## a shorted capacitor of polar (Pca21) Hf0.5Zr0.5O2 (111) between Rh(111) electrodes, 6 cation planes thick, ordered alloy, fcc Rh strained to fit the film, abrupt single-domain model, polarization counted from cubic fluorite, with 1/2 H added for each outermost cation at its top interface, polarized toward the top interface
PBEsol with a finer k-mesh on r2SCAN+rVV10 geometries results
remark: not checked against measurements; includes any change in the interface's reconstruction
energy change from the stoichiometric interface (relative to H2 at 0 K, uncorrected): -0.61 eV per H added

## a shorted capacitor of polar (Pca21) ZrO2 (001) between Ti-ended TiN(111) electrodes, 8 cation planes thick, rock-salt TiN strained to fit the film, abrupt single-domain model, polarization counted from cubic fluorite, with 1/2 H added for each outermost cation at its top interface, polarized away from the top interface
PBEsol on r2SCAN+rVV10 geometries results
remark: not checked against measurements; includes any change in the interface's reconstruction
energy change from the stoichiometric interface (relative to H2 at 0 K, uncorrected): -0.76 eV per H added

## ferroelectric o-phase (Pca21) ZrO₂ (001) layer between two grounded Mo (110) contacts, 8 cation planes thick, bcc Mo strained to fit the film, abrupt single-domain model, polarization counted from cubic fluorite, with 1/2 H added for each outermost cation at its top interface, polarized toward the top interface
r2SCAN+rVV10 results
remark: not checked against measurements; includes any change in the interface's reconstruction
energy change from the stoichiometric interface (relative to H2 at 0 K, uncorrected): -0.66 eV per H added